## TiNb3MoNi (I4/mmm)
r2SCAN meta-GGA results
DOS within ~0.4 eV of E_F: 0.923 states/eV per atom